Calculations on Ta(CH3OH)(CH3O)3N* → Ta(CH3O)3N* + CH3OH* on the N-terminated ε-TaN(10-11) surface with r2SCAN+rVV10//rev-vdW-DF2 (remark: the same calculation in rev-vdW-DF2 missed its lab check) yield an activation barrier from the adsorbed reactant of 0.36 eV.
With TASK on r2SCAN+rVV10 geometries, we obtain for 2H-MoSe2 (space group P63/mmc) with Fe replacing 4.17% of the Mo atoms (6.7×10²⁰ cm⁻³) (bulk layered crystal, periodic array of neutral dopants, at the undoped r2SCAN+rVV10 lattice, site symmetry mm2, no spin-orbit coupling) (remark: not checked against measurements; another form is close in energy, and other methods may prefer it) a shift of the valence band edge on doping (aligned at the host's cores) of 0.052 eV, a spectral weight kept by the valence band edge of 58 %, a share of the valence band edge on Fe of 6.0 %, a spin splitting of the valence band edge (minority minus majority) of -0.077 eV, a shift of the conduction band edge on doping (aligned at the host's cores) of -0.010 eV and a spectral weight kept by the conduction band edge of 61 %.
Calculations on zinc blende GaN with Mg on 16.7% of the cation sites and Ta on 8.33% of the cation sites (stress-free, one quasi-random Ga36Mg8Ta4N48 cell) with r2SCAN+rVV10 yield an effective coordination number of N of 3.9 and a mean bond length of N of 1.963 Å.
With DFT-r2SCAN, we obtain for a S(O) center in ordered Hf0.5Zr0.5O2 (Pc, no. 7) (on the O site with 2 Hf + 1 Zr neighbours at a mean 2.11 Å, net spin 1 μB at charge +1 and 0 μB at charge 0) (remark: one charge is never the lowest (negative U); such barriers missed their lab check, and real ones can be far lower) a classical capture barrier from the configuration-coordinate curves (electron capture at charge +1) of 1.92 eV and a Marcus capture barrier (electron capture at charge +1) of 2.23 eV.
Calculations on one HCl molecule in a-GeS2 with transition-state theory on r2SCAN+rVV10 (remark: not checked against measurements; a learned potential made the glass; for the intact gas, which may also react with the glass; may be too low, as a cell with no path isn't counted; uncertain by an order of magnitude or more; a real film may be far more permeable; in some cells the top is approximate, as no saddle converged) yield a log10 of the permeability in mol/(m s Pa) (dilute gas, 200 °C, median over 4 cells) of -19.4 and a log10 of the permeability in mol/(m s Pa) (dilute gas, 400 °C, median over 4 cells) of -18.0.
Calculations on monolayer penta-PdSe2 (free-standing) containing Si_Se with rev-vdW-DF2 (remark: a lower bound, as the guest's own compounds aren't counted; not checked against measurements) yield a formation energy when neutral (Se-rich, with Si from diamond-structure Si) of 0.52 eV and a formation energy when neutral (Pd-rich, with Si from diamond-structure Si) of 0.33 eV.
Calculations on an In atom (bonded to 6 O; 3.44 Å from the defect) at an O vacancy with one H 3.7 Å away (charge -1; as H on metal; the missing O was bonded to 1 In, 1 Ga and 1 Zn; the metals nearest to the vacant site are In at 2.2 Å, In at 2.6 Å, Ga at 3.3 Å, Zn at 3.6 Å and Ga at 3.8 Å) in amorphous oxide with a metal composition of In:Ga:Zn = 2:1:1 with HSE06 on r2SCAN geometries (remark: such values missed their lab check, which had only other elements; a learned potential made the glass; it may ionize in a larger cell; metals trap two of the electrons, and in HSE06 such forms are almost never as stable as charge +1; includes a lasting rearrangement of the glass) yield a quadrupole coupling C_Q of ¹¹⁵In of -144 MHz.
With PBEsol on r2SCAN+rVV10 geometries, we obtain for a short-circuited RuO2(100)/Hf0.5Zr0.5O2(001)/RuO2(100) capacitor with a polar Pca2_1 film and O-terminated electrodes (8 cation planes thick, ordered alloy, rutile RuO2 strained to fit the film, abrupt single-domain model, polarization counted from cubic fluorite, with 1/2 N added for each outermost cation at its top interface, polarized toward the top interface) (remark: the same calculation in HSE06 missed its lab check; sensitive to spin) an electron barrier (interface that the polarization points away from) of 3.21 eV, an electron barrier (interface that the polarization points toward) of 2.91 eV, a hole barrier (interface that the polarization points away from) of 0.89 eV and a hole barrier (interface that the polarization points toward) of 1.19 eV.